Simulation summary

Q: What does hybrid DFT (HSE06) give for the (100) surface of Ta4Cr (I4/m) (7.2 Å film)?
A: The density of states within about 0.2 eV of the Fermi level is 0.780 states/eV per atom.

Q: What does hybrid DFT (HSE06) give for a (010) surface slab of RbCo$_{3}$O$_{6}$ (about 13 Å thick (on the ordered crystal's own axes))?
A: The net magnetic moment is 0.33 μB/atom.

Task: estimate the DFT (r2SCAN) result for MgScPd$_{5}$Pt (I2$_{1}$2$_{1}$2$_{1}$, #24).
Answer: density 10.70 g/cm³, mean distance to the nearest neighbour 2.781 Å, lattice constant a 5.593 Å, lattice constant b 5.593 Å, lattice constant c 15.80 Å and mean distance from Pd to its 12 nearest neighbours 2.796 Å

Task: estimate the DFT (r2SCAN) result for Pt$_{3}$Ag (11-20) (R-3m, #166) (5.5 Å film).
Answer: mean distance to the nearest neighbour 2.653 Å, distance between the film's outermost nuclei 4.340 Å and shortest distance between two atoms 2.529 Å